First-principles data

MACE-MPA-0 (machine-learned potential) gives CO2 [P42/mnm] (pressurized to 4 GPa) an enthalpy relative to the P41212 structure of 972.8 meV/atom.